DFT results

With DFT-HSE06, we obtain for scandium indium nitride (ScInN2) (#156) (-3.6% [0001] uniaxial strain, lateral dimensions fixed) a theoretical smallest direct gap of 1.888 eV.
Calculations on W3MoO12 (I4mm) (+2.4% uniaxial strain along [100]) with PBE0 yield a theoretical smallest direct gap of 2.089 eV and a median energy of the optical transitions of 6.351 eV.